| Compound | Symmetry | Case | Functional | Remark | Result |
|---|---|---|---|---|---|
| the gas-phase insertion SiHCl3 + SiHCl → SiH2ClSiCl3 | - | - | ωB97X-D3(BJ) | - | activation entropy at 298 K and 1 bar relative to the separated reactants on the singlet surface -163.0 J/(mol K); zero-point energy of the singlet transition state relative to the separated reactants 1.0 kJ/mol |
| α-alumina | - | Os substitutional on Al, charge -2, spin 1/2, about C1 symmetry, nucleus: Al with 6 O at 1.79 to 2.15 Å, 2.59 Å from the atom with the most spin | HSE06 | this charge is never the stable one; the isotropic part lacks core polarization | smallest-magnitude principal component of A(²⁷Al) 24.0 MHz; aluminum-27 A-tensor principal value ranked second by magnitude 24.2 MHz; largest-magnitude principal component of A(²⁷Al) 32.0 MHz |
| F-43m ZnTe host with lithium incorporated at 1.56% of the zinc lattice positions (2.8×10²⁰ cm⁻³) | - | non-SOC calculation, ordered array of charge-neutral dopants, undoped r2SCAN+rVV10 cell parameters | LAK on r2SCAN geometries | the same calculation in HSE06 missed its lab check | rigid-band blue shift of the absorption edge of the undoped host at the same hole density 0.192 eV; rigid-band optical mass of the undoped host at the same hole density 0.517 m0; unscreened plasma frequency ħω_p (rigid-band model of the undoped host, same hole density) 0.861 eV |
| NH$_{2}$/H-terminated AlN(10$\bar{1}$0) (one NH$_{2}$ on each top-layer Al, one H on each top-layer N) | - | surface N atom (bonded to 2 H and Al, and to Hf of the adsorbate; donating 2 H bonds to N; 0.1 Å above the adsorbate-free surface's top heavy atom) beside intact adsorbed Hf(NMe2)4, adsorbed at a surface density of 1.08 × 10¹⁴ per cm² | r2SCAN on r2SCAN+rVV10 geometries | - | initial-state Bader charge of N (no core hole) -1.60 e; Bader charge of N with the core hole (hole charge included) -1.43 e |
| CH3CHOH adsorbed on Ru(0001) precovered with 11.8 F per nm² | - | 1.02 nm² cell | rev-vdW-DF2 | includes a transfer of charge that depends on the cell, and is probably overstated | longest C–H bond in the adsorbed species 1.10 Å; intra-adsorbate C–C bond length 1.46 Å; length of the C–O bond in the adsorbed state 1.26 Å; length of the O–H bond in the adsorbed state 1.06 Å |
| SnF$_{4}$(001) | - | ligand transfer F* + AlCl2(CH3) → Cl* + AlFCl(CH3), which hands Cl to a top Sn atom (originally bonded to 6 F), lateral cell area of 1.65 nm² | HSE06-D3(BJ)//r2SCAN+rVV10 | not checked against measurements | reactant adsorption energy before reaction (negative means binding) -1.15 eV; ΔE (separated reactants → separated products) -0.60 eV; energy of reaction from the isolated reactants to the adsorbed products, without desorption -1.60 eV; energy change on desorption of the gaseous product 1.00 eV |
| Al$_{3}$InAs$_{4}$ | P$\bar{4}$3m, no. 215 | Au substitutional on In, atomically ordered alloy | G0W0@r2SCAN + r2SCAN relaxation energies | spin-orbit coupling matters here, and is left out; less sure for a partly filled d or f shell; a lower state may be missing; not converged with the cell's size; not checked against measurements | trap level E$_{t}$ − E$_{v}$ (0/-) 0.78 eV |
| initially bare Mo(110), then modified (added N: 7.2 per nm²) | - | recoil ejection of N from the surface, kick along the outward normal to the N atom, which has 3 N-Mo bonds to the surface and is outermost, 0.84 nm² cell at 0 K, one trajectory after a recoil of 6.784 eV | r2SCAN molecular dynamics | - | surface-normal KE of N (t = 5.86 fs) 4.75 eV; surface-normal KE of N (t = 13.96 fs) 1.81 eV; surface-normal KE of N (t = 27.21 fs) 0.72 eV; surface-normal KE of N (t = 44.06 fs) 0.39 eV; surface-normal KE of N (t = 69.32 fs) 0.26 eV |
| cubic yttrium oxide | - | Ca substitutional on Y paired with a F substitutional on O, charge -1, spin 1/2, on the Y site with 6 O at a mean 2.28 Å, about C1 symmetry, nucleus: O with 4 Y at 2.21 to 2.28 Å, 2.25 Å from the atom with the most spin | r2SCAN on HSE06 geometries | in a test radical the isotropic part was over 25% off the all-electron value | ¹⁷O Fermi contact term -16.5 MHz; A$_{dip}$(¹⁷O) (A∥ = A$_{iso}$ + 2A_dip) -3.96 MHz |
| ferroelectric o-phase (Pca21) Hf$_{0.5}$Zr$_{0.5}$O$_{2}$ (001) layer between two grounded W (110) contacts | - | 8 cation planes thick, ordered alloy, bcc W strained to fit the film, abrupt single-domain model, polarization counted from cubic fluorite, with 1/2 O removed and 1/2 F added for each outermost cation at its top interface, polarized away from the top interface | TASK on r2SCAN+rVV10 geometries | not checked against measurements | normal component of the electric field within the film (negative if directed against the polarisation) 4.2 MV/cm |
| wurtzite GaN containing 33.3 at.% lutetium relative to total cations | - | (0001) film biaxially strained by +1%, one Ga$_{32}$Lu$_{16}$N$_{48}$ SQS, P reversal in 48 f.u., lowest path found, path unconstrained | HSE06 on r2SCAN+rVV10 geometries | not checked against measurements | energy barrier to polarisation reversal, ΔE$_{b}$ 61.7 meV per formula unit |
| amorphous oxide with a metal composition of In:Ga:Zn = 3:1:2 | - | O atom (bonded to 1 In, 1 Ga and 1 Zn; 2.79 Å from the defect) at an O vacancy (charge +2; the missing O was bonded to 4 In; nearest metals In at 2.3 Å, In at 2.4 Å, In at 2.5 Å, In at 2.6 Å and Ga at 3.5 Å) | LAK on r2SCAN geometries | such values missed their lab check; a learned potential made the glass | ¹⁷O QCC (C_Q) 5.24 MHz |
| antipolar orthorhombic (Pbca) ZrO$_{2}$ doped with 6.25 cat.% La, charge-compensated by oxygen vacancies on 1.56% of the O sites | - | epitaxially strained to the (111) plane of the polar phase at +1% biaxial strain, in its own lowest-energy orientation, single Zr$_{30}$La$_{2}$O$_{63}$ SQS | HSE06 on r2SCAN+rVV10 geometries | not checked against measurements | calculated band gap (counting any defect levels) 5.11 eV |
| Si on Ir's site in amorphous Ir45Ta55 | - | mean over sites | r²SCAN | not checked against measurements; a learned potential made the glass; only 1 site gave a value; sites were chosen for an easy hop of the host's atom | E$_{bind}$ to an adjacent Ir vacancy (> 0 for attraction) 0.13 eV; jump barrier into an adjacent iridium vacancy 1.05 eV |
| a shorted capacitor of wurtzite Al0.67Sc0.33N (0001) on Mo(110) and under W(110) | - | 8 cation planes thick, ordered alloy with zigzag chains of the rarer cation, bcc Mo and bcc W strained to fit the film, abrupt single-domain model, polarized away from the top interface | r2SCAN+rVV10 | not checked against measurements | bulk-normalized out-of-plane polarization at the film's midplane 103 % |
| tantalum nitride | P$\bar{6}$m2, no. 187 | vacancy-mediated migration of Be, occupying the N lattice site, associated with a missing N atom | r²SCAN | - | q$_{Bader}$(Be) at the transition state 0.90 e; Be magnetic moment at the saddle point 0 Bohr magnetons; defect relaxation volume in the saddle-point configuration 7.5 Å³; minimum Be-Ta distance at the transition state 2.19 Å |
| aqueous cleavage of the Si-O bond of Si(OH)3-OSO2OH (a cluster model of SiO2 in sulfuric acid) by H3PO4 with H3O⁺ | - | microsolvated by 3 additional H2O, c(preassociated etchant) = 1 mol/L, associative path | PBE0-D3(BJ)/SMD//B3LYP-D4 | this method missed its lab check | ΔG‡ at 25 °C (maximum rise in G from the reactants or any prior minimum) 48.0 kJ/mol; log10 of the per-bond transition state theory rate in s⁻¹ at 25 °C with 1 M preformed etchant complex 4.4 |
| Zn$_{2}$SiO$_{4}$ in the amorphous state | - | reaction Si-O + NH3 → Si-NH2 + H-O of one molecule with one Si-O bond, for cleavage of one typical Si–O bond of length 1.64 Å, Si center bound to 4 O, departing O bound to 1 Si and 2 Zn, angles at O of 121° and 125° to the bond | r2SCAN+rVV10 | a learned potential made the glass | calculated zone-center band gap of the bare supercell before adding the molecule 2.75 eV; calculated zone-center band gap of the supercell with the intact molecule next to the reaction site 2.80 eV; calculated Γ-point electronic gap of the cell in the reaction's final state 2.86 eV |
| regular As-As bond + O, near the Al$_{2}$O$_{3}$/In$_{0.5}$Ga$_{0.5}$As(001) interface, As-terminated | - | 1.2 Å below the upper Al$_{2}$O$_{3}$/As-terminated In$_{0.5}$Ga$_{0.5}$As(001) interface (interface 1), in the In$_{0.5}$Ga$_{0.5}$As | HSE06 | one site in one model; shallow levels aren't counted; the passivant doesn't stay bonded at the defect; the defect moves or rebonds away from this site; includes a wider rearrangement of the stack | stable charge state at the VBM of In$_{0.5}$Ga$_{0.5}$As 1 e; equilibrium charge state with E$_{F}$ at the conduction band edge of In$_{0.5}$Ga$_{0.5}$As -2 e |
| layered hexagonal GaN alloyed with Zn and Zr (16.7% and 16.7% of the cation sublattice, respectively), flat layers imposed | - | epitaxially strained to the (0001) plane of the wurtzite phase at 0% biaxial strain, single Ga$_{32}$Zn$_{8}$Zr$_{8}$N$_{48}$ SQS | r2SCAN+rVV10 | - | mean Bader net atomic charge on gallium 1.68 e; mean Bader net atomic charge on zinc 1.11 e; mean Bader net atomic charge on zirconium 2.31 e; mean Bader net atomic charge on nitrogen -1.69 e |
| pristine (001) facet of C54-type TiSi$_{2}$ | - | Se atom (in HSe; bonded to H, and to Si and Ti of the surface) of reacted H2Se (split into HSe (on Si and Ti) and H (on Si and Ti)), adsorbed at a surface density of 0.64 × 10¹⁴ per cm² | RPBE ΔSCF on r2SCAN+rVV10 geometries | its lab check passed, but had no case like this; the thin slab distorts; the surface is metastable, as it has a lower form; its calibration, in a metal, may not carry over; other products may be lower | Se 3d5/2 binding energy (referenced to the Fermi level, calibrated to one measured line) 54.68 eV |
| HZO | Pc, no. 7 | Rh substitutional on Hf, polar orthorhombic phase, Hf and Zr in alternate (001) planes, charge -2, spin 1/2, about C1 symmetry, nucleus: O with 1 Hf at 2.13 Å, 1 Rh at 2.13 Å and 2 Zr at 2.15 to 2.22 Å, 2.13 Å from the atom with the most spin | r2SCAN on HSE06 geometries | in a test radical the isotropic part was over 25% off the all-electron value | ¹⁷O Fermi contact term -10.2 MHz; A$_{dip}$(¹⁷O) (A∥ = A$_{iso}$ + 2A_dip) -1.28 MHz |
| loss of one H atom from adsorbed NH$_{3}$ to the Ir(111) surface, leaving NH$_{2}$* and H*, at a PF$_{3}$ precoverage of 2.9 per nm² | - | simulation cell of 1.03 nm² in the surface plane | harmonic transition-state theory on r2SCAN+rVV10//rev-vdW-DF2 | the same calculation in rev-vdW-DF2 missed its lab check on clean surfaces' barriers | log10 k$_{f}$(200 °C) in s⁻¹ -0.5; log10 k$_{f}$(300 °C) in s⁻¹ 1.8; log10 k$_{f}$(400 °C) in s⁻¹ 3.4; log₁₀(k_−1/s⁻¹), reverse step, per site with θ = 1 for each reacting adsorbate, T = 300 °C 4.7 |
| Mg_1 on Ti(0001) | - | unreacted adsorbed state | r2SCAN+rVV10 | this method missed its lab check; the slab's magnetism may be an artefact | adsorption energy relative to the isolated gas-phase atom (positive = exothermic) 2.14 eV |